Computed values

normal Si-Si bond close to the SiO2/Si0.5Ge0.5(001) interface, with the Si0.5Ge0.5 relaxed, 0.7 angstroms inside the Si0.5Ge0.5 from interface 2 by HSE06 hybrid DFT (remark: one site in one model; shallow levels aren't counted) => stable charge state for EF from EV to EC in Si0.5Ge0.5 0.00 e
isolated Ag atom on F–Si(111) with one F bonded to every outermost Si atom by transition-state theory on rev-vdW-DF2 with r2SCAN+rVV10's prefactor (remark: the same calculation in r2SCAN+rVV10 missed its lab check on barriers; an idealized termination; only a scale, as the barrier is under 3 kT) => Γ_hop per path in the easiest direction at 250 °C 1.6e+11 s⁻¹, Γ_hop per path in the easiest direction at 400 °C 2.6e+11 s⁻¹
C-type yttrium oxide, Zr replacing Y paired with an O interstitial, charge 0, spin 1/2, on the Y site with 6 O at a mean 2.28 Å, about C1 symmetry, nucleus: O with 1 Zr at 2.12 Å, 1 O at 2.17 Å and 3 Y at 2.30 to 2.52 Å, part of the defect and with the most spin by HSE06 hybrid DFT (remark: this charge is never the stable one) => smallest-magnitude principal value of the ¹⁷O hyperfine tensor 41.0 MHz, principal component of A(¹⁷O) with the second-largest magnitude 41.8 MHz, ¹⁷O principal hyperfine coupling constant (largest in magnitude) -244 MHz, core contribution to the ¹⁷O Fermi contact term 81.8 MHz
amorphous gallium zinc oxide with an atomic Ga:Zn ratio of 1:5, Zn atom (with a share of the trapped electrons; neighbours O at 1.89 and 1.93 Å; nearest metal Ga at 2.45 Å; 1.57 Å from the defect) at an O vacancy (charge 0; the missing O was bonded to 1 Ga and 2 Zn; nearest metals Zn at 1.6 Å, Zn at 1.6 Å, Ga at 1.6 Å, Zn at 3.2 Å and Zn at 3.4 Å) by r2SCAN meta-GGA (remark: not checked against measurements; a learned potential made the glass; with the core hole its sign may differ) => initial-state Zn 1s core-level shift (CLS) from the mean Zn binding energy in the defect-free film 0.99 eV, initial-state ΔBE(Zn 1s) vs. the same atom without the defect 1.02 eV